First-principles data

r2SCAN+rVV10 predicts that ordered RuTe1.625S0.375 (R3, No. 146) has a formation energy of -0.40 eV per atom. r²SCAN predicts that Co9GeSi2 (Pmmn, No. 59) has a B_0 of 214 GPa. r²SCAN predicts that Cr2GeC (Cmcm, No. 63) has a maximum on-site magnetic moment of 2.67 Bohr magnetons, a μ_0M of 0.00 T, an abs((N_↑ − N_↓)/(N_↑ + N_↓)) at E_F of 0.00 % and an energy of the lowest non-ferromagnetic order relative to the ferromagnetic state of -77 meV per magnetic atom. r2SCAN+U gives Ba2LaFe2O6F (P4/nmm) a calculated E_g (direct) of 2.70 eV. r²SCAN gives Co6Sn2N (Fm-3m, No. 225) a ρ_calc of 9.54 g/cm3, a formation energy with respect to competing phases of 121 meV atom⁻¹, an atomisation energy per atom of 4.29 eV per atom and an electronic DOS g(E_F) of 0.43 per eV per atom. HSE06 gives rhombohedral BaTiO3 a total magnetic moment per atom of 0.00 μB per atom. r2SCAN+rVV10 gives InNb5Te3 (Cm, No. 8) an average volume per atom of 21.4 Å3/atom. r2SCANh gives Mn11IrSe12 (C2/m, No. 12) a total magnetic moment per atom of 0.17 μB per atom.